- ClRbTe2Th in No. 11: r2SCAN+rVV10 computed E_g 1.97 eV
- Ba6Br3PSb2 in No. 12: r2SCAN+rVV10 computed direct band gap 1.20 eV, computed E_g^SOC 1.08 eV
- BBaGa2Ru2 in No. 123, 99Ru Mössbauer effect: r2SCAN meta-GGA isomer shift at Ru nuclei with respect to a metallic Ru absorber -0.37 mm/s, quadrupole coupling eQV_zz at the Ru site 0.58 mm/s, zz component of the Ru electric-field-gradient tensor in its principal axis system 7.54 ×10²¹ V/m², EFG asymmetry parameter η at the Ru site 0.81
- Ba4Ga4SnSe12 in P-421c: r2SCAN+rVV10 energy separation between the two highest valence bands 0.00 eV
- B5KO9Pb in No. 14: HSE06 hybrid DFT computed E_g 5.96 eV
- CrV3W2 in No. 65: r2SCAN meta-GGA d ln M/d ln V 5.93, bulk modulus 199 GPa
- CdAtBr in P21/m: r2SCAN+rVV10 Cd 4d electron count per atom (filled states) 10, occupied Cd 4d band center relative to the valence band maximum -8.19 eV, At 6p electron count per atom (filled states) 5.5, occupied At 6p band center relative to the valence band maximum -1.68 eV, Br 4p electron count per atom (filled states) 5.6, occupied Br 4p band center relative to the valence band maximum -2.62 eV
- Ga2Ru3Zr2 in No. 12: r2SCAN meta-GGA plasma frequency ω_p 3.07 eV, r.m.s. Fermi speed 3.21 ×10⁵ m/s, bulk resistivity × electron mean free path 18.7 ×10⁻¹⁶ Ω m², smallest intraband plasma frequency 2.39 eV, ħω_p (max) 3.90 eV, ρ_0λ along the best axis 12.2 ×10⁻¹⁶ Ω m²
- InIr2V in No. 123: r2SCAN meta-GGA DOS at the Fermi level 0.44 per eV per atom
- K4SiSnZn2 in No. 38: r2SCAN meta-GGA effective mass of electrons along the crystallographic a axis 0.49 m_0, electron m* (∥ b) 0.79 m_0, effective electron mass in the c direction 2.0 m_0
- AlTeY2 in No. 63: r2SCAN+rVV10 interband imaginary permittivity ε″ at 0.5 eV 27, interband imaginary permittivity ε″ at 0.75 eV 21, interband imaginary permittivity ε″ at 1 eV 19, interband imaginary permittivity ε″ at 1.25 eV 17, interband imaginary permittivity ε″ at 1.5 eV 14, interband imaginary permittivity ε″ at 2 eV 11
- IrNi4Zr in No. 216: r2SCAN meta-GGA perceptual lightness L* 81, CIELAB red-green coordinate a* -4, CIELAB b* (+ yellow, − blue) 4, CIELAB chroma 6
- AsIn4Sb3 in No. 215: r2SCAN+rVV10 DOS at the Fermi level 0.002 per eV per atom
- LuPt2Th in No. 38: r2SCAN meta-GGA PDOS(E_F) of lutetium 5d orbitals per eV per atom of Lu 0.70, PDOS(E_F) of lutetium 4f orbitals per eV per atom of Lu 0.002, PDOS(E_F) of thorium 6d orbitals per eV per atom of Th 0.95, PDOS(E_F) of thorium 5f orbitals per eV per atom of Th 0.28, PDOS(E_F) of platinum 5d orbitals per eV per atom of Pt 0.12
- LiTlSiF6 in P312: r2SCAN meta-GGA Bader partial charge averaged over Li sites 0.92 e, Bader partial charge averaged over Tl sites 0.94 e, Bader partial charge averaged over Si sites 3.41 e, Bader partial charge averaged over F sites -0.88 e
- SeZn in No. 160: r2SCAN meta-GGA electron effective mass for density of states calculations 0.13 m_0, effective density of states in the conduction band at 300 K 1.2e+18 cm⁻³, gap to the next-higher conduction band 0.90 eV, valence-band hole effective mass 0.95 m_0, m_dh* 1.5 m_0, effective density of states at the valence band edge at 300 K 4.7e+19 cm⁻³ [observed: SeZn (zincblende, F-43m): hole mass 0.6 m_e (300 K)]
- MgCo4In in F-43m: r2SCAN meta-GGA DOS at the Fermi level 0.86 per eV per atom
- CuGa5Te8 in No. 111: r2SCAN+rVV10 electron eff. mass (ab plane) 0.39 m_0, effective electron mass in the c direction 0.26 m_0
- I6TeTl2 in No. 14: r2SCAN+rVV10 Tl 6s electron count per atom (filled states) 2.0, occupied Tl 6s band center relative to the valence band maximum -3.90 eV, Tl 6p electron count per atom (filled states) 1.0, Te 5s electron count per atom (filled states) 2.0, occupied Te 5s band center relative to the valence band maximum -11.42 eV, Te 5p electron count per atom (filled states) 3.2
- BaCu2(AsO4)2 in P-1: r2SCAN meta-GGA energy offset ΔE to the next same-spin valence band 0.01 eV
- C12H28BrN in No. 82: HSE06 hybrid DFT computed E_g 5.53 eV
- VRuAu in P4/nmm: r2SCAN meta-GGA perceptual lightness L* 84, CIELAB red-green coordinate a* -1, CIELAB b* (+ yellow, − blue) 0.00, CIELAB chroma 1
- FePt6Zn in No. 123: r2SCAN meta-GGA average imaginary part of the interband relative permittivity (800–2500 nm) 45
- MgPSeS2 in C2/m: r2SCAN+rVV10 Bader partial charge averaged over Mg sites 1.69 e, Bader partial charge averaged over P sites 0.98 e, Bader partial charge averaged over Se sites -0.69 e, Bader partial charge averaged over S sites -0.99 e